{"compound": "methylated amorphous SiO2 with 2.8 Si-CH3/nm² and 1.4 OH/nm² (model of SiOCH)", "system": "GeH4 adsorbed, 1.45 nm² cell", "method": "transition-state theory on HSE06-D3(BJ)//r2SCAN+rVV10", "remark": "not checked against measurements; one patch of a glass that a learned potential made; the slab may have a lower form", "Arrhenius activation energy of molecular desorption (250 °C) [eV]": 0.29, "log10 of the rate constant of molecular desorption in s⁻¹ (150 °C)": 10.4, "log10 of the rate constant of molecular desorption in s⁻¹ (250 °C)": 11.1, "log10 of the rate constant of molecular desorption in s⁻¹ (350 °C)": 11.5, "log10 of the rate constant of molecular desorption in s⁻¹ (450 °C)": 11.8}
{"compound": "bare tungsten(110)", "system": "MoCl5 adsorbed on a full inhibitor layer of butyl(dimethylamino)dimethylsilane (bound by SiMe2(nBu)(NMe2) → SiC8H20N* + ½ H2; 2.0 per nm²), less one molecule per cell,, 1.48 nm² cell", "method": "transition-state theory on optB88-vdW//r2SCAN+rVV10", "remark": "not checked against measurements; its electronic state is in doubt; with estimated vibrations", "Arrhenius activation energy of molecular desorption (400 °C) [eV]": 6.13, "log10 of the rate constant of molecular desorption in s⁻¹ (250 °C)": -40.4, "log10 of the rate constant of molecular desorption in s⁻¹ (400 °C)": -27.2, "log10 of the rate constant of molecular desorption in s⁻¹ (550 °C)": -18.9}
{"compound": "a-Si3N4 surface bearing 4.3 NH2 groups and 4.3 NH groups per nm²", "system": "RuO4 adsorbed on a full inhibitor layer of 1,2,4-triazole (bound by triazole + NH2* → C2H2N3* + NH3; 3.4 per nm²), less one molecule per cell,, 1.16 nm² cell", "method": "transition-state theory on HSE06-D3(BJ)//r2SCAN+rVV10", "remark": "not checked against measurements; one patch of a glass that a learned potential made; the slab has a lower form; with estimated vibrations", "Arrhenius activation energy of molecular desorption (250 °C) [eV]": 0.51, "log10 of the rate constant of molecular desorption in s⁻¹ (150 °C)": 9.3, "log10 of the rate constant of molecular desorption in s⁻¹ (250 °C)": 10.5, "log10 of the rate constant of molecular desorption in s⁻¹ (350 °C)": 11.3}
{"compound": "amorphous Al2O3 surface with an OH density of 7.2 nm⁻²", "system": "Mo(CO)6 adsorbed on a full inhibitor layer of (dimethylamino)dimethyl(octyl)silane (bound by SiMe2(nOct)(NMe2) + H* → SiC10H23* + C2H7N; 2.7 per nm²), 1.11 nm² cell", "method": "transition-state theory on optB88-vdW//r2SCAN+rVV10", "remark": "not checked against measurements; one patch of a glass that a learned potential made; the slab has a lower form; with estimated vibrations", "Arrhenius activation energy of molecular desorption (250 °C) [eV]": 0.94, "log10 of the rate constant of molecular desorption in s⁻¹ (150 °C)": 5.2, "log10 of the rate constant of molecular desorption in s⁻¹ (250 °C)": 7.3, "log10 of the rate constant of molecular desorption in s⁻¹ (350 °C)": 8.8}